Simulation summary

Formula; Space group; Case; Theory; Remark; Result
SrPtGa3; I4mm; Ag_Pt, on 1 of 5 sublattice sites; r²SCAN; -; mean density of states in a window of roughly ±0.4 eV centred on EF 0.389 states/eV per atom
Co5CuAl6; Cmmm; -; r²SCAN; -; "mean density of states in a window of roughly ±0.4 eV centred on EF 0.376 states/eV per atom; spin polarization near EF 29.93 %; maximum site-projected spin moment 0.786 Bohr magnetons"
Sc3SiTe2; C2/m; Ge_Si, on 1 of 6 sublattice sites; r²SCAN; -; mean density of states in a window of roughly ±0.4 eV centred on EF 0.406 states/eV per atom
monoclinic TaTe2; C2/m; La_Ta (site 2 of 2), x_La = 16.7%; MS-B86bl; -; mean density of states in a window of roughly ±0.4 eV centred on EF 0.569 states/eV per atom
V3CrRh20; Fmm2; -; r²SCAN; -; "mean density of states in a window of roughly ±0.4 eV centred on EF 1.103 states/eV per atom; formation energy referenced to the P-62m phases of CrRh5 and VRh5 -1.873 meV/atom"
SrPtAuIn; R3m; Zn_In, on 1 of 8 sublattice sites; r2SCAN+SOC; doubtful: the average over energy may be far from the value at the Fermi level itself, and can even change the other way; mean density of states in a window of roughly ±0.4 eV centred on EF 0.386 states/eV per atom
Sc3AsS2; Immm; neutral S_i, 30 atoms per supercell; PBEsol; -; mean density of states in a window of roughly ±0.4 eV centred on EF 0.418 states/eV per atom
Cu2SiTe4; P-42m; Sb_Cu, on 1 of 8 sublattice sites; r²SCAN; -; mean density of states in a window of roughly ±0.4 eV centred on EF 0.541 states/eV per atom
BaNi2Sn2O7; I4/mmm; neutral Vac_Sn, 24 atoms per supercell; r²SCAN; not the ground state; "mean density of states in a window of roughly ±0.4 eV centred on EF 0.312 states/eV per atom; spin polarization near EF 8.44 %; net spin magnetisation per cell 4.264 Bohr magnetons; maximum site-projected spin moment 1.057 Bohr magnetons"
Ca2Ir3ZnGa4; P-4m2; Cd substituting for Ga (site 2 of 3), 1 in 16; r²SCAN; -; mean density of states in a window of roughly ±0.4 eV centred on EF 0.426 states/eV per atom
InAlGaNAs2; P1; -; r²SCAN; -; mean density of states in a window of roughly ±0.4 eV centred on EF 0.065 states/eV per atom
In5Al2N3As4; R3m; P_As (site 4 of 4), x_P = 8.33%; r2SCAN+D4; -; mean density of states in a window of roughly ±0.4 eV centred on EF 0.069 states/eV per atom
Tl2TcF6; P-3m1; Pb_Tl, on 1 of 6 sublattice sites; v2-sregTM; doubtful: the average over energy may be far from the value at the Fermi level itself, and can even change the other way; mean density of states in a window of roughly ±0.4 eV centred on EF 0.919 states/eV per atom
CoAl6Si2; P31m; Ni_Si, on 1 of 12 sublattice sites; LDA; -; mean density of states in a window of roughly ±0.4 eV centred on EF 0.273 states/eV per atom
CoCu; P3m1; -; HSE12s; doubtful: the cells may be in different spin or electronic states, so their differences needn't come from the stated change; "mean density of states in a window of roughly ±0.4 eV centred on EF 0.239 states/eV per atom; spin polarization near EF -4.84 %; maximum site-projected spin moment 2.470 Bohr magnetons"
YZr2Pd9; P4/mmm; neutral Zr_Pd (site 1 of 4), 24 atoms per supercell; vdW-DF-cx; -; mean density of states in a window of roughly ±0.4 eV centred on EF 0.435 states/eV per atom
NbCr4Ga; F-43m; -; MN15-L; -; mean density of states in a window of roughly ±0.4 eV centred on EF 0.587 states/eV per atom
Ba2CuZn; P63/mmc; -; r2SCAN+rVV10; -; mean density of states in a window of roughly ±0.4 eV centred on EF 0.819 states/eV per atom
Rh4Ge3Si; Pm; -; HSE06; -; mean density of states in a window of roughly ±0.4 eV centred on EF 0.275 states/eV per atom
Ir3Cu; P4/mmm; Rh substituting for Ir (next to 12 Ir), 8.33% Rh; HSE06; -; mean density of states in a window of roughly ±0.4 eV centred on EF 0.609 states/eV per atom
CaMg5Sn6; C2/m; -; optPBE-vdW; -; mean density of states in a window of roughly ±0.4 eV centred on EF 0.431 states/eV per atom
MnAl; Pm-3m; As substituting for Al, 1 in 16; EV93; -; "mean density of states in a window of roughly ±0.4 eV centred on EF 0.832 states/eV per atom; spin polarization near EF -28.50 %; maximum site-projected spin moment 2.910 Bohr magnetons"
SrCaPdGa; C2; -; MS-PBEl; -; mean density of states in a window of roughly ±0.4 eV centred on EF 0.604 states/eV per atom
Hf2S; P63/mmc; Re substituting for Hf, 1 in 16; PBEsol; -; mean density of states in a window of roughly ±0.4 eV centred on EF 0.420 states/eV per atom
AgSnSb; Pbca; -; optPBE-vdW; doubtful: the k-mesh, or the interpolation on it, may be too coarse; mean density of states in a window of roughly ±0.4 eV centred on EF 0.403 states/eV per atom
MgCuO2; Cmme; neutral Vac_O (6-fold site), 32 atoms per supercell; LDA; -; mean density of states in a window of roughly ±0.4 eV centred on EF 0.267 states/eV per atom
Fe5Ga; C2/m; -; PBEsol; -; "mean density of states in a window of roughly ±0.4 eV centred on EF 0.884 states/eV per atom; spin polarization near EF -14.70 %; maximum site-projected spin moment 2.323 Bohr magnetons"
HfNb2Mo3N6; P312; Ta_Nb (site 2 of 2), on 1 of 6 sublattice sites; r²SCAN; -; mean density of states in a window of roughly ±0.4 eV centred on EF 0.364 states/eV per atom
Pd2Si; P31m; Ga_Si (site 2 of 2), on 1 of 9 sublattice sites; PBEsol; -; mean density of states in a window of roughly ±0.4 eV centred on EF 0.256 states/eV per atom
AuBiOS; Cmme; Sn_Bi, on 1 of 8 sublattice sites; optB86b-vdW; -; mean density of states in a window of roughly ±0.4 eV centred on EF 0.154 states/eV per atom
full-Heusler CrCo2In; -; Ag_In, on 1 of 8 sublattice sites; PBEsol; -; "mean density of states in a window of roughly ±0.4 eV centred on EF 1.231 states/eV per atom; spin polarization near EF 59.07 %; net spin magnetisation per cell 23.47 Bohr magnetons; maximum site-projected spin moment 1.690 Bohr magnetons"
PbTe2; I4/mcm; -; LDA; -; mean density of states in a window of roughly ±0.4 eV centred on EF 0.205 states/eV per atom